DFT results

Be3Si6H8F6 (C2); r2SCAN with independent particles and HSE06's gap; polarization-dependent absorption edge shift: 1.61 eV; IPA optical dielectric constant: 3.32; theoretical maximum solar cell efficiency for a film 500 nm thick: 0.5 %; optical absorption coefficient α at 589 nm: 0.00 per μm
gallium selenide (GaSe) (Pnnm); r2SCAN with independent particles and HSE06's gap; polarization-dependent absorption edge shift: 0.41 eV; IPA optical dielectric constant: 9.85; theoretical maximum solar cell efficiency for a film 500 nm thick: 13.7 %; optical absorption coefficient α at 589 nm: 0.00 per μm; vs lab value: GaSe (phase not stated): electronic permittivity 7 (single crystal, optical dielectric constant)
gallium aluminum telluride (GaAl3Te6) (P1); r2SCAN+rVV10 with independent particles and HSE06's gap; polarization-dependent absorption edge shift: 0.97 eV; IPA optical dielectric constant: 7.67; theoretical maximum solar cell efficiency for a film 500 nm thick: 18.9 %; optical absorption coefficient α at 589 nm: 0.93 per μm
(B3P4H16)(BF4) (Cm), gap: HSE06, wavelength: 589, thickness: 500; r2SCAN+rVV10 with independent particles and HSE06's gap; polarization-dependent absorption edge shift: 0.14 eV; optical absorption coefficient α at 589 nm: 0.00 per μm; theoretical maximum solar cell efficiency for a film 500 nm thick: 0.0 %; IPA optical dielectric constant: 2.78; Abbe coefficient: 41.5